Calculated properties

When the Si-Cl pair (Si_Al–Cl_O) in alpha-Al2O3 in R-3c (charge -1, spin 1/2, about C1 symmetry, nucleus: O with 3 Al at 1.83 to 1.94 Å and 1 Si at 1.84 Å, 1.84 Å from the atom with the most spin) is calculated with PBEsol on HSE06 geometries, the isotropic ¹⁷O hyperfine coupling a is -49.1 MHz, the axial ¹⁷O hyperfine coupling b (A∥ = a + 2b) is -8.56 MHz, the quadrupole coupling eQVzz/h of ¹⁷O is -1.69 MHz and the net spin on the atom (in its Voronoi cell) is 0.063 electrons.
We ran DD-PBE0 on HSE06 geometries on vanadium (V, which isn't a vacancy) on Hf's site in monoclinic HfO2 in P21/c (charge -2, spin 3/2, about C1 symmetry, nucleus: O with 3 Hf at 2.07 to 2.12 Å, 2.67 Å from the atom with the most spin) and found that its isotropic ¹⁷O hyperfine coupling a is -7.31 MHz, its axial ¹⁷O hyperfine coupling b (A∥ = a + 2b) is -1.10 MHz, its quadrupole coupling eQVzz/h of ¹⁷O is 2.00 MHz and its net spin on the atom (in its Voronoi cell) is 0.030 electrons.